{"compound": "CdHgZn2Te4", "space_group": "Cm", "system": "(010) surface, 4.4 Å film", "method": "HSE06 hybrid DFT", "ionization potential [eV]": 6.00}
{"compound": "SrAgBi", "space_group": "R-3m, no. 166", "system": "(11-20) surface plane, 5.0 Å thick", "method": "SevenNet-0 (machine-learned potential)", "surface energy per unit area [J m-2]": 0.48}
{"compound": "Ga4AlAs5", "space_group": "Imm2", "method": "MACE-MPA-0 (machine-learned potential)", "lowest zone-center optical phonon frequency (negative if imaginary) [1/cm]": 58.25}
{"compound": "Hf2TiTe6", "space_group": "R-3, no. 148", "system": "neutral tellurium on the titanium site (Te_Ti), 36-atom host supercell", "method": "r²SCAN+D3(BJ)", "average displacement of first-nearest-neighbor atoms away from the defect site [Å]": 0.155, "maximum host-atom displacement Δr_max [Å]": 0.169}
{"compound": "Ca3Ta3WN7Cl", "space_group": "R3m", "system": "far pair", "method": "r²SCAN+SOC", "remark": "doubtful: it includes the strain energy of another functional's geometry", "pair interaction energy E_int (negative values indicate attraction) [eV]": 0.011}
{"compound": "Ca4GaP", "space_group": "P4/mmm, no. 123", "method": "HSE06 hybrid DFT", "second-order elastic constant C33 [GPa]": 81.47, "second-order elastic constant C44 [GPa]": 15.64, "Hill-averaged Poisson ratio": 0.240}
{"compound": "Sc2BiSbTe6", "system": "bromine on the tellurium site (Br_Te) (site 1 of 6) in a sheet, 1-in-12 replacement", "method": "r2SCAN meta-GGA", "remark": "doubtful", "total spin moment ms of the cell [μ_B]": 0.333, "maximum local spin moment [μ_B]": 0.050}
{"compound": "NaCaP", "space_group": "F-43m", "system": "(110) surface, 19.0 Å film", "method": "HSE06 hybrid DFT", "calculated minimum direct band gap [eV]": 2.271}
{"compound": "Mo2V2S5Te3", "space_group": "P3m1", "system": "neutral Mo vacancy (next to 6 S), 36-atom cell", "method": "PBEsol+DMFT", "long-time d-shell moment in the paramagnet (maximum over sites) [μ_B]": 0.633, "largest equal-time local magnetic moment of any d shell [μ_B]": 1.913}
{"compound": "MgSc3Ru2", "space_group": "P4/mmm", "system": "(110) surface, 6.8 Å film", "method": "PET-MAD-S 1.6 (machine-learned potential)", "surface energy per unit area [J m-2]": 1.72}
{"compound": "Cd4ZnSeTe4", "space_group": "R3m, no. 160", "system": "(11-20) surface plane, 6.7 Å thick", "method": "DFT-LDA", "calculated minimum direct band gap [eV]": 1.546}
{"compound": "YHBr2", "space_group": "R3m, no. 160", "system": "neutral native hydrogen interstitial (H_i), 28-atom host supercell", "method": "PBE0", "remark": "doubtful: a hybrid seldom loses a moment, so this one has probably kept a false state from its start", "calculated max. energy gap near EF [eV]": 4.922, "calculated occupied-unoccupied gap [eV]": 0.000, "total spin moment ms of the cell [μ_B]": 0.000, "maximum local spin moment [μ_B]": 0.000}